Calculated properties

In3GaAl2N6 in C2 / PBEsol / longitudinal acoustic velocity (polycrystalline average) 6.712 km s⁻¹ / transverse acoustic velocity v_T in polycrystalline form 3.622 km s⁻¹ / Debye characteristic temperature from elastic data 513.1 K